Q: What does r2SCAN ΔSCF on r2SCAN+rVV10 geometries give for a C atom (bonded to 3 H and N; C-N 1.47 Å; one of 3 alike) of intact adsorbed SiH2(NMe2)2 on Ru(0001) slab with an ordered (2×2) overlayer of O adatoms in threefold hcp positions (¼ monolayer) (θ = 0.99 nm⁻²) (remark: its lab check passed, but had no case like this; at best metastable, as a reacted form is lower; a bond of the surface opens)?
A: The core-level C 1s binding energy (from the Fermi level, calibrated to one measured line) is 284.76 eV.

Task: estimate the PBEsol ΔSCF on r2SCAN+rVV10 geometries result for a C atom (bonded to 3 H and Ga, and to Al of the surface; C-Ga 2.10 Å, C-surface Al 2.08 Å) of intact adsorbed GaMe3 on AlN(0001), with three F for every four top Al atoms (coverage 1.00 per nm²) (remark: its lab check passed, but had no case like this; the slab has an unscreened polarization field; the slab's own field lowers the top's lines by roughly 0.55 eV against the substrate's; at best metastable, as a reacted form is lower; a bond of the surface opens).
Answer: core-level C 1s binding energy (from the vacuum level of the adsorbate-free surface, calibrated to one measured line) 289.87 eV

Q: What does HSE06 ΔSCF on r2SCAN+rVV10 geometries give for a C atom (in a molecule with no bond to the surface; bonded to 3 H and O; one of 3 alike) of intact adsorbed Si(nPr)(OMe)3 on NH2- and NH-covered beta-phase Si3N4(0001) (6.0 and 6.0 per nm², respectively) (θ = 0.67 nm⁻²) (remark: its lab check passed, but had no case like this)?
A: The core-level C 1s binding energy (from the vacuum level of the adsorbate-free surface, calibrated to one measured line) is 291.43 eV.

Task: estimate the HSE06 ΔSCF on r2SCAN+rVV10 geometries result for a C atom (in C4H12NSi; bonded to 2 H, N and C; one of 2 alike) of the adsorbed product of the step SiH2(NEt2)2 → SiH2(NEt2)* + NEt2* on adsorbate-free Ge(100) with buckled Ge-Ge dimers in a p(2×2) arrangement (θ = 0.78 nm⁻²) (remark: its lab check passed, but had no case like this; the product may have lower forms).
Answer: core-level C 1s binding energy (from the vacuum level of the adsorbate-free surface, calibrated to one measured line) 290.26 eV

Q: What does r2SCAN ΔSCF on r2SCAN+rVV10 geometries give for a C atom (in C7H10NZr; bonded to 3 H and N) of the adsorbed product of the step O-Zr(C5H5)(NMe2)2* → O-Zr(C5H5)(NMeCH2)* + HNMe2 (earlier: ZrCp(NMe2)3 binds at O-H and loses NMe2 as HNMe2) on hydroxylated monoclinic ZrO2 (-111) facet with 4.5 μ-OH groups per nm² (θ = 0.75 nm⁻²) (remark: its lab check passed, but had no case like this; the product may have lower forms)?
A: The core-level C 1s binding energy (from the vacuum level of the adsorbate-free surface, calibrated to one measured line) is 290.06 eV.

Q: What does r2SCAN ΔSCF on r2SCAN+rVV10 geometries give for a C atom (bonded to 3 H and N; C-N 1.44 Å; one of 7 alike) of intact adsorbed Sn(NMe2)4 on clean m-HfO2(-111) (θ = 0.76 nm⁻²) (remark: its lab check passed, but had no case like this)?
A: The core-level C 1s binding energy (from the vacuum level of the adsorbate-free surface, calibrated to one measured line) is 290.17 eV.

Task: estimate the RPBE ΔSCF on r2SCAN+rVV10 geometries result for a C atom (in C2H5O; bonded to 3 H and C) of reacted EtOH (split into C2H5O (on Ta) and H (on Ta)) on bare θ-TaN(0001), ending in Ta (θ = 1.12 nm⁻²) (remark: its lab check passed, but had no case like this; the surface is metastable, as it has a lower form; other products may be lower).
Answer: core-level C 1s binding energy (from the Fermi level, calibrated to one measured line) 284.99 eV

Task: estimate the r2SCAN ΔSCF on r2SCAN+rVV10 geometries result for a C atom (bonded to 3 H and C; one of 2 alike) of intact adsorbed HNEt2 on clean Rh(111) surface (θ = 1.01 nm⁻²) (remark: its lab check passed, but had no case like this).
Answer: core-level C 1s binding energy (from the Fermi level, calibrated to one measured line) 284.68 eV